DFT results

Crystal	Symmetry	System	lab value	Method	Remark	Result
Ba$_2$Sn	Fm$\bar{3}$m, No. 225	temperature: 300	-	Boltzmann equation in r2SCAN	-	mean lattice thermal conductivity in r2SCAN at 300 K 2.28 W/(m K); lattice thermal conductivity in its worst direction at 300 K by the Boltzmann equation in r2SCAN 2.28 W/(m K); ratio of the best direction's lattice thermal conductivity to the worst's at 300 K by the Boltzmann equation in r2SCAN 1.00; mean width of the phonons, as a share of their frequency, at 300 K by the Boltzmann equation in r2SCAN 3.39 %; share of the lattice thermal conductivity that is tunnelling between modes at 300 K by the Boltzmann equation in r2SCAN 3.24 %
ditellurium pentoxide	Pna2$_1$, No. 33	-	-	HSE06	-	magnetic moment 0.0 μB/atom
Ti$_5$Sn$_2$H$_8$	Cmmm, No. 65	-	-	r2SCAN	-	volume 10 Å³/atom
zirconium tritelluride(001) surface	Cmcm, No. 63	-	-	r2SCAN+D4	-	surface energy 0.1 J/m2
Mg$_3$BiN	P6$_3$/mmc, No. 194	-	-	r2SCAN	-	volume 18 Å³/atom
MgNb$_2$O$_4$	P6$_3$/mmc, No. 194	-	-	G0W0 with spin-orbit coupling	-	calculated band gap 2.1 eV
Re3C	R-3c	-	-	r2SCAN	-	magnetic moment 0.0 μB/atom
Ag$_2$HgZn$_2$	I4mm, No. 107	-	-	r2SCAN+rVV10	-	shear modulus 19 GPa; Young's modulus 52 GPa
SrSnS$_2$	Pm, No. 6	-	-	HSE06	-	calculated band gap 1.0 eV
CrB-type HfAl	Cmcm, No. 63	spin-orbit: if heavy	-	the Boltzmann equation for a metal (on r2SCAN's electron-phonon coupling, with PBEsol's spin-orbit correction)	-	phonon-limited resistivity at 300 K 25.26 μΩ cm; phonon-limited resistivity at 300 K along the best direction in r2SCAN, with any correction for spin-orbit coupling 14.78 μΩ cm; ratio of the highest to the lowest resistivity by direction in r2SCAN, with any correction for spin-orbit coupling 2.85; mean free path of electrons at 300 K in r2SCAN, with any correction for spin-orbit coupling 5.6 nm; Drude lifetime of the electrons at 300 K in r2SCAN, with any correction for spin-orbit coupling 8.6 fs; resistivity at 300 K of a square wire 8 nm wide in r2SCAN, with any correction for spin-orbit coupling 19.6 μΩ cm
NbVO$_2$	R$\bar{3}$m, No. 166	-	-	r2SCAN	-	bulk modulus 223 GPa
3R β-indium(III) selenide	-	-	-	HSE06	-	least vertical distance from the electrons' band to the next, near its edge, in HSE06, up to 5 eV 2.50 eV; limited density-of-states mass of the electrons in HSE06 1.07 mₑ
RuIr$_2$ZnGa$_2$Ge$_2$(102) surface	Pnna, No. 52	-	-	r2SCAN	-	work function 4.7 eV
BaGeAs$_2$	C2/c, No. 15	-	-	HSE06+D3	-	volume 26 Å³/atom
VMo$_4$GeB$_2$(001) surface	I4/mcm, No. 140	-	-	r2SCAN	-	work function 4.5 eV
Cu$_2$MoO$_4$	P$\bar{1}$, No. 2	temperature: 300	-	Boltzmann equation in the hybrid HSE06	relaxed again to a b axis 7% longer than its try's	mean lattice thermal conductivity at 300 K by the Boltzmann equation in HSE06 1.02 W/(m K); lattice thermal conductivity in its worst direction at 300 K by the Boltzmann equation in HSE06 0.51 W/(m K); ratio of the best direction's lattice thermal conductivity to the worst's at 300 K by the Boltzmann equation in HSE06 2.80; mean width of the phonons, as a share of their frequency, in HSE06 at 300 K 6.0 %; share of the lattice thermal conductivity that is tunnelling between modes in HSE06 at 300 K 40 %
Ti$_3$Sn	Cmcm, No. 63	-	Ti3Sn (P63/mmc): density 6 g/cm³	r2SCAN	-	density 6.04 g/cm³; energy above competing phases -43 meV/atom; cohesive energy 4.67 eV/atom; states at Fermi level 0.55 per eV per atom
ordered Hf$_{0.5}$Zr$_{0.5}$O$_2$	P$\bar{4}$m2, No. 115	-	-	r2SCAN	-	calculated band gap 4.8 eV
K$_2$MgTe$_2$	Cmc2$_1$, No. 36	-	-	r2SCAN+rVV10	-	calculated least direct gap 2.41 eV
TiNiP	Pnma, No. 62	-	-	r2SCAN	-	volume 12 Å³/atom
KIrTe2	R-3m	-	-	r2SCAN	-	density 7.17 g/cm³; energy above competing phases 39 meV/atom; cohesive energy 3.76 eV/atom
SrSn$_2$Sb$_2$	R$\bar{3}$m, No. 166	-	-	HSE06 with spin-orbit coupling	-	band gap by HSE06 with spin-orbit coupling 0.00 eV; inversion energy by HSE06 (negative if inverted) -0.09 eV; topological band gap by HSE06 0.00 eV
Ba2PbSc2S6	C2/c	-	-	r2SCAN	-	magnetic moment 0.0 μB/atom
In$_3$W$_2$Se$_7$	P$\bar{6}$, No. 174	-	-	r2SCAN+rVV10	-	volume 26 Å³/atom